Simulation summary

With hybrid DFT (HSE06), we obtain for a Na dopant on a Ga site (Na(Ga)) in wurtzite GaN in #186 (charge +1, spin 3/2, about C3v symmetry, nucleus: Ga with 4 N at 1.94 to 1.95 Å, 3.45 Å from the atom with the most spin, mean of 3 alike) (remark: the isotropic part lacks core polarization) a principal ⁶⁹Ga hyperfine value (smallest in size) of -3.09 MHz, a principal ⁶⁹Ga hyperfine value (middle in size) of -3.66 MHz and a principal ⁶⁹Ga hyperfine value (largest in size) of -3.79 MHz.